Computed values

hexagonal Y₃Rh₃In₂ (space group P6₃/mcm), neutral indium antisite on the rhodium site, 32-atom supercell / r2SCAN+SOC / density of states within about 0.4 eV of the Fermi level: 0.608 states/eV per atom
ZrMo2VS8 (space group Imm2), W substituting for Mo, 1 in 4 / PBEsol / density of states within about 0.4 eV of the Fermi level: 0.270 states/eV per atom / spin polarisation near the Fermi level: 32.67 % / net spin moment of the cell: 2.275 μB / largest spin moment on one atom: 1.087 μB
perovskite strontium hafnium sulfide(100) surface, thickness t = 14.1 Å / HISS+SOC / calculated smallest direct gap: 3.013 eV
lithium niobite (LiNbO₂) / PBEsol+DMFT / largest lasting moment of a d shell in the paramagnet: 0.000 μB / largest instantaneous moment of a d shell: 1.511 μB
YAP (yttrium monoaluminate), yttrium-site tin, 1-in-8 replacement / PBEsol / calculated widest gap near the Fermi level: 3.012 eV / calculated gap between filled and empty levels: 0.103 eV
Hf4TaSe10 (space group C2/m) / HSE06+D3(BJ) / density of states within about 0.4 eV of the Fermi level: 0.216 states/eV per atom
orthorhombic LaPtGe₂(001) surface (space group Cmcm), thickness t = 8.8 Å / SG4 (remark: doubtful: it includes the strain energy of another functional's geometry) / surface energy: 1.16 J/m²
Sn2O3 (space group R-3) / HSE06 (remark: doubtful) / mean electron effective mass: 0.93 electron masses
tetragonal Rh₂InSn (space group I4/mmm) / WC / volume: 16.9 Å³ per atom
huanzalaite (magnesium wolframate), oxygen-site bromine (next to 1 W), 1-in-16 replacement / LDA (remark: doubtful: it includes the strain energy of another functional's geometry) / substitution energy: 5.35 eV
tetragonal MgY₄Ga₃ (space group P4/mmm), neutral yttrium antisite on the gallium site (site 1 of 3), 32-atom cell, chemical potentials of the pure elements / r2SCAN / formation energy: 2.47 eV
monoclinic CaGe₂P₂ (space group C2/m) / BEEF-vdW / density of states within about 0.4 eV of the Fermi level: 0.097 states/eV per atom
PbSnSeTe (space group Pmm2) / M06-SX / calculated band gap: 0.15 eV
orthorhombic Ca₃MnN₄ (space group Pmn2₁), calcium-site sodium (site 1 of 2), 1-in-12 replacement / PBEsol / substitution energy: 1.80 eV
tetragonal ZrNbGe₂Sb₂ (space group P4mm), neutral carbon interstitial, 24-atom supercell / AM05 / density of states within about 0.4 eV of the Fermi level: 0.338 states/eV per atom
tetragonal CoPtZn₂ (space group P4/mmm) / PBEsol+DMFT / largest lasting moment of a d shell in the paramagnet: 0.957 μB / largest instantaneous moment of a d shell: 1.557 μB
monoclinic Mg₂B (space group C2/m) / r2SCAN / volume: 15.8 Å³ per atom
monoclinic CdZn₅S₃Se₃ (space group Cm), zinc-site aluminum (site 3 of 5), 1-in-15 replacement / HSE06 (remark: doubtful: it includes the strain energy of another functional's geometry) / substitution energy: 1.29 eV
Sn4GeS4Se6 (space group P1), Ga substituting for Sn (site 4 of 4), 1 in 8 / SCAN+rVV10 (remark: doubtful) / calculated widest gap near the Fermi level: 0.538 eV
Pd5Au7 (space group C2/m), (100) surface, 6.4 Å film / rev-vdW-DF2 (remark: doubtful) / density of states within about 0.2 eV of the Fermi level: 0.763 states/eV per atom
monoclinic Pb₂HgS₃ (space group C2/m) / PET-OMAD-S (machine-learned potential) / bulk modulus: 44 GPa
monoclinic Ni₂Cu₃Al₂In₃ (space group Cm) / HSE06 / density of states within about 0.4 eV of the Fermi level: 0.243 states/eV per atom
Ca4PdIn (space group C2/c) / MACE-MPA-0 (machine-learned potential) (remark: without LO-TO splitting) / highest zone-center phonon frequency: 187 cm⁻¹
monoclinic Ca₂Cu₂Si (space group C2/c) / PET-OMat-S (machine-learned potential) / bulk modulus: 56 GPa
zircon-type ZrSiO₄, silicon-site bismuth, 1-in-8 replacement / r2SCAN+D3(BJ)-ATM / substitution energy: 9.61 eV
tetragonal ZrTiSn (space group P4/nmm) / PET-OMAD-S (machine-learned potential) / bulk modulus: 105 GPa
tetragonal Pd₃CuGa₂ (space group P4/mmm) / OFR2 / density of states within about 0.4 eV of the Fermi level: 0.367 states/eV per atom
In4GaP4As (space group Imm2), (100) surface, 6.2 Å film / PET-OMAD-S (machine-learned potential) / surface energy: 0.71 J/m²
orthorhombic ZrSnTe₄ (space group Cmc2₁) / PET-MAD-S 1.6+D3(BJ) (machine-learned potential) / shear modulus (Hill average): 15.96 GPa / Young's modulus (Hill average): 38.99 GPa / Poisson's ratio (Hill average): 0.221
trigonal Y₂ZrRh₃(101̄0) surface (space group P3̄m1), thickness t = 12.2 Å / PBEsol / work function: 3.01 eV
tetragonal MnAgZn(110) surface (space group P4/nmm), thickness t = 5.9 Å / LDA / density of states within about 0.2 eV of the Fermi level: 0.593 states/eV per atom
GdPtSi, thin (110)-oriented layer, approximately 7 Å thick, with Au on the outermost Pt sites / HSE06 / calculated band gap: 0.00 eV